Calculated properties

a-InGaZnO4, O atom (bonded to 1 In, 2 Ga and 1 Zn; 3.21 Å from the defect) at interstitial H (charge -1; as H on metal; nearest metals Ga at 1.7 Å, Zn at 1.7 Å, Zn at 2.8 Å, Ga at 3.1 Å and Zn at 3.2 Å) | HSE06 on r²SCAN geometries (remark: such values missed their lab check; a learned potential made the glass; usually not the lowest form at this charge) | ¹⁷O quadrupolar coupling constant C_Q -2.47 MHz
a-SiO2 (4.1 OH/nm²), gain peak (mostly the O-H stretch of hydrogen-bonded OH bonded to Si; the lower in wavenumber of 2 such) in the infrared difference spectrum (after less before, reacting groups only, field normal to the surface, 20 cm-1 line width) of the step O-H* + SiMe2(NMe2)2 → O-SiMe(NMe2)2* + CH4, 1.5 nm² cell | r²SCAN+rVV10 (remark: not checked against measurements; one small patch, and a learned potential made the glass; the product may have lower forms) | height-matched single-line IR intensity gained per simulation cell 490 km/mol
Si(100)-(2×1):H with H–Si–Si–H dimers, surface Si atom (bonded to 3 Si, and to Cl of the adsorbate; level with the adsorbate-free surface's top heavy atom) beside the adsorbed product of the step Si-H* + MoCl5 → Si-Cl* + MoHCl4, coverage 0.85 per nm² | r²SCAN+rVV10 (remark: the product may have lower forms) | shortest Si–Si bond length 2.35 Å | longest Si–Si bond length 2.41 Å | Si(surface)-Cl(adsorbate) bond distance 2.08 Å
hydroxylated α-Al2O3(0001) with a bridging OH density of 15.3 nm⁻², band of the O-H stretch of weakly hydrogen-bonded OH bonded to two Al (3 modes per cell) at the reacting site after the step O-H* + HfCl4 → O-HfCl3* + HCl, 1.4 nm² cell | PBEsol (remark: the product may have lower forms) | average bond length for the stretching mode 0.979 Å
O1 Zn1, substitutional yttrium on the zinc site, charge +1 | r²SCAN | off-center displacement of Y 0.10 Å
zinc blende AlN with Sb on 25% of the cation sites, stress-free, one quasi-random Al36Sb12N48 cell | r²SCAN+rVV10 (remark: not checked against measurements) | a-axis lattice parameter 4.559 Å
Hf0.5Zr0.5O2:Y,Ga (P21/c monoclinic), Y on 3.12% and Ga on 3.12% of cation sites, compensating vacancies on 1.56% of O sites, stress-free, one quasi-random Hf15Zr15YGaO63 cell | HSE06 on r²SCAN+rVV10 geometries (remark: not checked against measurements) | calculated band gap (counting any defect levels) 5.24 eV
As–Ag pair (neutral atoms, isolated), lowest electronic state found, spin-unrestricted | scalar-relativistic ωB97M-V (remark: unlike r2SCAN's) | excess of α over β electrons at an interatomic distance of 0.3 Å 2
the Σ3 (110)/(114)[1-10] asymmetric tilt grain boundary in bcc Nb | PBEsol (remark: the same calculation in r2SCAN missed its lab check) | γ_GB 1.141 J/m2
a stack of MoS2, WS2 and MoS2 (bottom to top) in AbA BcB CaC stacking, sites lettered from the bottom, anions in capitals, strained to a common lattice | HSE06 on r²SCAN+rVV10 geometries (remark: not checked against measurements) | calculated band gap 1.42 eV
amorphous oxide with a metal composition of In:Ga:Zn = 3:1:1, O atom (bonded to 2 In and 1 Ga; 3.35 Å from the defect) at an O vacancy (charge +2; the missing O was bonded to 3 In; nearest metals In at 2.1 Å, In at 2.2 Å, In at 2.3 Å, In at 3.2 Å and In at 3.3 Å) | LAK on r²SCAN geometries (remark: such values missed their lab check; a learned potential made the glass; the sign means little, as η is near 1) | ¹⁷O quadrupolar coupling constant C_Q -2.24 MHz
amorphous oxide with a metal composition of In:Ga:Zn = 5:1:6, O atom (neighbours Ga at 1.84 Å (which has 4 O), Zn at 1.93 Å (4 O), In at 2.10 Å (3 O); 3.16 Å from the defect) at an O vacancy holding two H (charge +1; as one H on metal and a hydroxyl; the missing O was bonded to 2 In and 1 Ga; nearest metals Ga at 1.9 Å, In at 2.4 Å, In at 2.5 Å, Zn at 3.2 Å and Zn at 3.7 Å) | LAK on r²SCAN geometries (remark: a learned potential made the glass; this form is never the stable one in HSE06) | site-projected s spin magnetisation (PAW sphere) 0.008 electrons | p component of the local spin magnetization in the PAW sphere 0.051 electrons
solid Ti(C16H22N2Si)(NMe2)2 (C16H22N2Si has SMILES Cc1c(C)c(C)[c-]([Si](C)(C)[N-]c2ccccn2)c1C), molecular crystal, space group P21/c, 4 formula units per primitive cell | r²SCAN-D4//rev-vdW-DF2 (remark: the same calculation in rev-vdW-DF2 missed its lab check on differences between like compounds) | electronic sublimation energy (no vibrational corrections) 127.6 kJ/mol | approximate solid-to-gas enthalpy change at 298 K (static energy change − 2RT) 122.6 kJ/mol | change in D4 dispersion energy on sublimation (static, gas minus crystal) 86.6 kJ/mol
an isolated pair of neutral Cl and V atoms, lowest electronic state found, relative to the separate atoms | scalar-relativistic CCSD(T) (remark: not checked against measurements) | pair interaction energy at an interatomic distance of 0.6 Å 495.3 eV | pair interaction energy at an interatomic distance of 0.7 Å 304.9 eV | pair interaction energy at an interatomic distance of 0.8 Å 183.3 eV | pair interaction energy at an interatomic distance of 0.9 Å 111.0 eV | pair interaction energy at an interatomic distance of 1 Å 69.82 eV | pair interaction energy at an interatomic distance of 1.1 Å 46.22 eV
V_O + H near the Si4O5N2/Si(001) interface, 0.3 Å into the amorphous Si4O5N2 from interface 1 | r²SCAN (remark: one site in one model; this method missed its lab check) | silicon-hydrogen bond length, charge state +1 1.505 Å | harmonic Si-H stretch frequency at charge +1 2087 1/cm | Si-H stretch wavenumber with anharmonic correction, charge +1 2013 1/cm | harmonic Si–D stretching frequency, charge state +1 1501 1/cm | anharmonic ν(Si-D), q = +1 1463 1/cm
CHCCHCHC* → CCHCHC* + CH* on Al-terminated γ-TiAl(110) | harmonic transition-state theory on RPBE//rev-vdW-DF2 | log10 of the forward rate constant in s⁻¹ at 200 °C 8.7 | log10 of the forward rate constant in s⁻¹ at 300 °C 9.6 | log10 of the forward rate constant in s⁻¹ at 400 °C 10.2 | 300 °C reverse rate constant per site at unit coverages, log10(k/s⁻¹) 4.7
bare Ag(111), ordered monolayer of the phosphonic acid C18H39O3P (R-PO(OH)2 → RPO3H* + ½ H2, R = octadecyl), 3.47 molecules per nm², 1 per cell | rev-vdW-DF2 (remark: this kind of calculation missed its lab check; such tilts were far too large) | chain tilt angle from the surface normal 52 degrees
amorphous oxide with a metal composition of In:Ga:Zn = 2:3:1, O atom (bonded to 3 In and 1 Zn; 2.81 Å from the defect) at an O vacancy holding two H (charge 0; as two H on metals; the missing O was bonded to 2 In, 1 Ga and 1 Zn; nearest metals In at 1.8 Å, Ga at 2.1 Å, Zn at 2.4 Å, In at 2.4 Å and In at 3.4 Å) | r²SCAN (remark: not checked against measurements; a learned potential made the glass; with the core hole its sign may differ) | initial-state contribution to the O 1s binding energy shift from the average over O atoms in the defect-free film 0.01 eV | ΔE_B(O 1s, initial state) with respect to the same site in the defect-free cell 0.22 eV
baddeleyite-type HfO2, substitutional tantalum on the hafnium site, charge +1, atom: Hf with 7 O at 2.04 to 2.22 Å, 3.9 Å from the defect | PBEsol ΔSCF on r²SCAN geometries (remark: such values missed their lab check, which had only other elements; the frozen core may make Hf's shifts 10 to 20% too large) | Hf 4f XPS chemical shift relative to the defect-free host 0.27 eV
W (#229), under a constant hydrostatic pressure of 8 GPa, in shear on (112) along [-1-11], other stresses relaxed, stress and strain counted from the hydrostatic state | PBEsol (remark: not checked against measurements) | theoretical strength in shear τ_th (first local maximum of the Cauchy stress) 19.5 GPa | engineering shear strain at peak shear stress 17.5 %
β-Si3N4, substitutional arsenic on the silicon site, net spin 0 μB at charge +1 and 1 μB at charge 0 | HISS (remark: one charge is never the lowest (negative U); such values missed their lab check) | vertical photoluminescence energy for electron capture at charge +1 0.72 eV | vertical optical ionization energy, electron to the conduction band, initial charge state 0 4.06 eV | vertical emission energy for radiative hole capture at charge state 0 2.57 eV | vertical photoionisation energy for hole release from charge state +1 5.91 eV
dimerized 2×1 (100) surface of Si0.5Ge0.5 with one hydrogen atom chemisorbed on each dimer atom, band of the rock of CH3 bonded to N (the 3rd highest in wavenumber of 3 such; 6 modes per cell) at the reacting site after the step Si-H* + Hf(NMe2)4 → Si-Hf(NMe2)3* + HNMe2, 1.2 nm² cell | r²SCAN+rVV10 (remark: one random arrangement of the alloy; the product may have lower forms) | harmonic vibrational frequency (intensity-weighted average) 1082 1/cm | harmonic wavenumber after deuteration (H → D) 833 1/cm
hafnon (HfSiO4), silicon antisite on the hafnium site, charge -1, spin 1/2, about C1 symmetry, nucleus: O with 2 Si at 1.67 to 1.78 Å and 1 Hf at 2.22 Å, 1.78 Å from the atom with the most spin | r²SCAN on HSE06 geometries (remark: in a test radical the isotropic part was over 25% off the all-electron value) | ¹⁷O Fermi contact term -19.9 MHz | oxygen-17 anisotropic hyperfine constant b, defined by A∥ = a + 2b -5.75 MHz
Mn solute at the Σ5 (310)[001] STGB in bcc Mo, substituting for Mo, 6.37 solute atoms per nm² | LDA + Landauer transport (remark: the same calculation in r2SCAN missed its lab check on pure metals' clean boundaries; the functionals differ widely on the added resistance; what a magnetic solute adds depends strongly on the functional; the functionals differ on the solute's moment; may not be converged) | spin-up areal resistance 1.59 fΩ m² | specific resistance, ↓ spin channel only 1.23 fΩ m²